First-principles data

compound; space group; case; method; remark; electron affinity (EA) [eV]
In2S3; Cm; atomically thin sheet, 2 layers; HSE06+D3; doubtful; 4.78
Mg2Si3O8; C2/m; (110)-oriented surface, 14.2 Å film; DFT-HSE06; -; 2.31
HfSe2; R-3m; atomically thin sheet, 1 layer; SCAN; -; 4.95
RbMgAgTe2; -; (100)-oriented slab, about 9 Å thick, with Se for the outermost Te; DFT-PBEsol; -; 2.86
Zn3SSe2; I-4m2; (100)-oriented surface, 7.8 Å film; r2SCAN+D4; -; 3.57
Cd2HgTe3; -; (010)-oriented slab, about 14 Å thick ({110} on the underlying cubic axes), with S for the outermost Te; DFT-HSE06; -; 4.32
Hf3ZrSe6Te2; Cm; atomically thin sheet, 1 layer; HSE06+D3; -; 4.81
Bi2Te2Se; P21/m; (100)-oriented surface, 12.3 Å film; SG4; -; 4.45
hexagonal YH3O3; P63/m; (0001) surface, 5.2 Å film; DFT-HSE06; -; 1.19
Lu2TlF7; Cmmm; (100)-oriented surface, 13.7 Å film; DFT-PBEsol; -; 2.45
CsIBr2; R-3m; (10-10)-oriented surface, 14.8 Å film; DFT-HSE06; -; 3.61
Si2GeSn; P2/m; (100) surface, 13.3 Å film, hydrogen-capped; DFT-PBEsol; -; 3.91